{"compound": "ZrO2 glass", "system": "one He atom, at one cell's lowest site, centred 2.34 Å from the nearest atom of the undisturbed glass, closest contact He to O 2.43 Å", "method": "rev-vdW-DF2 on r²SCAN+rVV10 geometries", "remark": "not checked against measurements; a learned potential made the glass", "E(host + dissolved gas) − E(host) − E(free gas) [eV]": 0.23}
{"compound": "additional copper atom in the amorphous Hf2Si2O5N2 matrix", "system": "charge +2, Fermi level at mid-gap, mean over cells' lowest sites", "method": "DD-PBE0 on r²SCAN geometries", "remark": "not checked against measurements; a learned potential made the glass", "insertion energy relative to an isolated Cu atom [eV]": -1.40}
{"compound": "NiSi", "space_group": "Pnma", "system": "In on Ni's site, rich limits set by the pure elements or spontaneous vacancies, ignoring other compounds", "method": "PBEsol on r²SCAN geometries", "remark": "not checked against measurements", "In impurity formation energy in the Ni-rich limit, referenced to bulk In [eV]": 3.98, "In impurity formation energy in the Si-rich limit, referenced to bulk In [eV]": 2.80}
{"compound": "hexagonal pentatitanium trisilicide", "space_group": "P6_3/mcm, #193", "system": "silicon-site nickel (Ni_Si)", "method": "optB86b-vdW on r²SCAN geometries", "remark": "not checked against measurements; a lower electronic state may exist", "Ni impurity formation energy, referenced to bulk Ni and bulk Si [eV]": 1.62}
{"compound": "an extra Ga atom in organosilicate glass (SiCOH) with CH2 as a quarter of its bridges", "system": "charge +3, Fermi level at mid-gap, mean over cells' lowest sites", "method": "PBEsol on r²SCAN geometries", "remark": "not checked against measurements; the glass is a bond-switching model", "E_sol (ref. bulk Ga) [eV]": 7.47, "insertion energy relative to an isolated Ga atom [eV]": 4.41}
{"compound": "TiAl3", "space_group": "I4/mmm", "system": "Cu on Ti's site, rich limits set by the pure elements or spontaneous vacancies, ignoring other compounds", "method": "r²SCAN", "remark": "not checked against measurements", "Cu impurity formation energy in the Ti-rich limit, referenced to bulk Cu [eV]": 2.15, "Cu impurity formation energy in the Al-rich limit, referenced to bulk Cu [eV]": 0.42}
{"compound": "7 at.% F-doped silica glass (SiOF) modeled as Si36F8O68", "system": "one HF molecule, at one cell's lowest site, centred 2.51 Å from the nearest atom of the undisturbed glass, closest contact H to F 1.76 Å", "method": "r²SCAN on r²SCAN+rVV10 geometries", "remark": "not checked against measurements; the glass is a bond-switching model", "E(host + dissolved gas) − E(host) − E(free gas) [eV]": -0.33}
{"compound": "cubic copper", "space_group": "Fm-3m, #225", "system": "chlorine interstitial (Cl_i), most stable site, Cl next to 6 Cu, Cl taken from Cl2 gas", "method": "r²SCAN", "remark": "not checked against measurements; the small cell strains the interstitial, raising its energy", "solution energy without ZPE correction [eV]": 4.06, "zero-point-corrected energy of solution ΔE_sol [eV]": 4.09}
{"compound": "additional silicon atom in the amorphous TiSi matrix", "system": "relaxed from the largest voids, mean over sites", "method": "RPBE on r²SCAN geometries", "remark": "not checked against measurements; a learned potential made the glass", "E_sol (ref. bulk Si) [eV]": 0.33}
{"compound": "a-SiBCN (8 at.% H, Si28B24N54C8H10 supercell)", "system": "one HF molecule, at one cell's lowest site, centred 2.56 Å from the nearest atom of the undisturbed glass, closest contact H to N 1.70 Å", "method": "PBE0-D3(BJ) on r²SCAN+rVV10 geometries", "remark": "not checked against measurements; the glass is a bond-switching model; for the intact gas, which may also react with the glass", "E(host + dissolved gas) − E(host) − E(free gas) [eV]": -0.65}
{"compound": "cubic gold dialuminide", "space_group": "Fm-3m, #225", "system": "bound Cl–vacancy pair, with the vacancy on the Au site,, Cl next to 8 Al, including the vacancy's formation, Cl taken from Cl2 gas, removed Au referred to the pure element", "method": "r²SCAN+rVV10 on rescaled r²SCAN geometries", "remark": "not checked against measurements", "solution energy without ZPE correction [eV]": 2.30}
{"compound": "cubic zirconium(III) nitride", "space_group": "Fm-3m, #225", "system": "nitrogen-site manganese (Mn_N), rich limits set by the pure elements or spontaneous vacancies, ignoring other compounds", "method": "RPBE on r²SCAN geometries", "remark": "not checked against measurements", "Mn impurity formation energy in the Zr-rich limit, referenced to bulk Mn [eV]": 3.89, "Mn impurity formation energy in the N-rich limit, referenced to bulk Mn [eV]": 5.86}
{"compound": "additional copper atom in the amorphous GeS2 matrix", "system": "charge +1, Fermi level at mid-gap, mean over cells' lowest sites", "method": "DD-PBE0 on r²SCAN geometries", "remark": "not checked against measurements; a learned potential made the glass; the guest binds to a flaw of the glass in some cells", "insertion energy relative to an isolated Cu atom [eV]": -3.12}
{"compound": "tetragonal dititanium nitride", "space_group": "P4_2/mnm, #136", "system": "titanium-site molybdenum (Mo_Ti)", "method": "optB86b-vdW on r²SCAN geometries", "remark": "not checked against measurements", "Mo impurity formation energy, referenced to bulk Mo and bulk Ti [eV]": 1.26}
{"compound": "additional molybdenum atom in the amorphous GeO2 matrix", "system": "charge 0, mean over cells' lowest sites", "method": "PBEsol on r²SCAN geometries", "remark": "not checked against measurements; a learned potential made the glass", "E_sol (ref. bulk Mo) [eV]": 0.53, "insertion energy relative to an isolated Mo atom [eV]": -6.58}
{"compound": "cubic nickel monoaluminide", "space_group": "Pm-3m, #221", "system": "bound F–vacancy pair, with the vacancy on the Ni site,, F next to 2 Al, including the vacancy's formation, F taken from HF with release of H2, removed Ni referred to the pure element", "method": "PBEsol on rescaled r²SCAN geometries", "remark": "not checked against measurements", "solution energy without ZPE correction [eV]": 2.08, "solution energy including r2SCAN zero-point energy [eV]": 2.01}
{"compound": "additional aluminum atom in the amorphous Ta36Si14N50 matrix", "system": "relaxed from the largest voids, mean over sites", "method": "r²SCAN", "remark": "not checked against measurements; a learned potential made the glass; the glass settled further at some sites", "E_sol (ref. bulk Al) [eV]": -0.61}
{"compound": "interstitial Al in low-density vitreous SiO2", "system": "charge +1, Fermi level at mid-gap, mean over cells' lowest sites", "method": "r²SCAN", "remark": "not checked against measurements; the glass is a bond-switching model", "E_sol (ref. bulk Al) [eV]": 1.08, "insertion energy relative to an isolated Al atom [eV]": -2.51}
{"compound": "trigonal tantalum heminitride", "space_group": "P-31m, #162", "system": "bound F–vacancy pair, with the vacancy on the N site,, the lowest of the inequivalent N sites, F next to 4 Ta and 2 N, including the vacancy's formation, F taken from F2 gas, removed N referred to the pure element", "method": "PBEsol on rescaled r²SCAN geometries", "remark": "not checked against measurements", "solution energy without ZPE correction [eV]": 2.59, "solution energy including r2SCAN zero-point energy [eV]": 2.65}
{"compound": "hexagonal tantalum(III) nitride", "space_group": "P-6m2, #187", "system": "bound F–vacancy pair, with the vacancy on the N site,, F next to 6 Ta and 8 N, including the vacancy's formation, F taken from F2 gas, removed N referred to the pure element", "method": "RPBE on rescaled r²SCAN geometries", "remark": "not checked against measurements", "solution energy without ZPE correction [eV]": 2.70, "solution energy including r2SCAN zero-point energy [eV]": 2.73}
{"compound": "additional ruthenium atom in the amorphous Nb2O5 matrix", "system": "charge +3, Fermi level at mid-gap, mean over cells' lowest sites", "method": "r²SCAN+rVV10 on r²SCAN geometries", "remark": "not checked against measurements; a learned potential made the glass; the glass settled further in some cells", "E_sol (ref. bulk Ru) [eV]": -0.37, "insertion energy relative to an isolated Ru atom [eV]": -7.04}
{"compound": "hexagonal molybdenum monocarbide", "space_group": "P-6m2, #187", "system": "bound H–vacancy pair, with the vacancy on the C site,, H next to 6 Mo and 8 C, including the vacancy's formation, H taken from H2 gas, removed C referred to the pure element", "method": "RPBE on rescaled r²SCAN geometries", "remark": "not checked against measurements", "solution energy without ZPE correction [eV]": 2.03, "solution energy including r2SCAN zero-point energy [eV]": 2.03}
{"compound": "reduced-density amorphous SiO2", "system": "one HF molecule, at one cell's lowest site, centred 2.7 Å from the nearest atom of the undisturbed glass, closest contact H to O 1.76 Å", "method": "rev-vdW-DF2 on r²SCAN+rVV10 geometries", "remark": "not checked against measurements; the glass is a bond-switching model", "E(host + dissolved gas) − E(host) − E(free gas) [eV]": -0.42}
{"compound": "Ga dissolved interstitially in a-SiCN:H with 21% H", "system": "charge +2, Fermi level at mid-gap, mean over cells' lowest sites", "method": "PBEsol on r²SCAN geometries", "remark": "not checked against measurements; the glass is a bond-switching model; the guest binds to a flaw of the glass in some cells; the glass settled further in some cells", "E_sol (ref. bulk Ga) [eV]": 1.48, "insertion energy relative to an isolated Ga atom [eV]": -1.59}
{"compound": "trigonal niobium subnitride", "space_group": "P-31m, #162", "system": "niobium-site molybdenum (Mo_Nb)", "method": "optB86b-vdW on r²SCAN geometries", "remark": "not checked against measurements", "Mo impurity formation energy, referenced to bulk Mo and bulk Nb [eV]": 0.99}
{"compound": "Ru dissolved interstitially in amorphous silicon nitride SiN:H with 20% H", "system": "charge +1, Fermi level at mid-gap, mean over cells' lowest sites", "method": "HSE06 on r²SCAN geometries", "remark": "not checked against measurements; the glass is a bond-switching model; the glass settled further in some cells", "insertion energy relative to an isolated Ru atom [eV]": -3.01}
{"compound": "Nb", "space_group": "Im-3m", "system": "Al on Nb's site", "method": "RPBE on r²SCAN geometries", "remark": "not checked against measurements", "dissolution energy of Al, referenced to bulk Al [eV]": -0.69}
{"compound": "HfO2 glass", "system": "one Ne atom, at one cell's lowest site, centred 2.33 Å from the nearest atom of the undisturbed glass, closest contact Ne to O 2.44 Å", "method": "rev-vdW-DF2 on r²SCAN+rVV10 geometries", "remark": "not checked against measurements; a learned potential made the glass; bonds of the glass change; a structure isn't fully relaxed", "E(host + dissolved gas) − E(host) − E(free gas) [eV]": 0.55}
{"compound": "an extra Na atom in amorphous ZnSnO3", "system": "charge +1, Fermi level at mid-gap, mean over cells' lowest sites", "method": "PBEsol on r²SCAN geometries", "remark": "not checked against measurements; a learned potential made the glass", "E_sol (ref. bulk Na) [eV]": -2.76, "insertion energy relative to an isolated Na atom [eV]": -3.92}
{"compound": "additional silver atom in the amorphous Ti42C17N41 matrix", "system": "relaxed from the largest voids, mean over sites", "method": "RPBE on r²SCAN geometries", "remark": "not checked against measurements; a learned potential made the glass; the glass settled further at some sites", "E_sol (ref. bulk Ag) [eV]": 1.67}
{"compound": "additional iridium atom in the amorphous HfSiO4 matrix", "system": "charge -1, Fermi level at mid-gap, mean over cells' lowest sites", "method": "PBEsol on r²SCAN geometries", "remark": "not checked against measurements; a learned potential made the glass", "E_sol (ref. bulk Ir) [eV]": 4.06, "insertion energy relative to an isolated Ir atom [eV]": -4.31}
{"compound": "interstitial Al atom in organosilicate glass (SiCOH) with 25% CH2 bridges", "system": "charge 0, mean over cells' lowest sites", "method": "r²SCAN+rVV10 on r²SCAN geometries", "remark": "not checked against measurements; the glass is a bond-switching model", "E_sol (ref. bulk Al) [eV]": 1.94, "insertion energy relative to an isolated Al atom [eV]": -1.80}